Simulation summary

| crystal | symmetry | functional | result |
|---|---|---|---|
| ScMoC₂ | R3̄m, No. 166 | isotropic Eliashberg theory in PBEsol | superconducting transition temperature from isotropic Eliashberg theory 14.0 K |
| YThSbP | R3m, No. 160 | r2SCAN meta-GGA | magnetic moment 0.0 μ_B/atom |
| PbSnCl₄ | P2₁/m, No. 11 | r2SCAN meta-GGA | electronic part of the relative permittivity (εel) 4.80 |
| GaGe₂P | R3m, No. 160 | HSE06 hybrid DFT | static dielectric constant ε0 13 |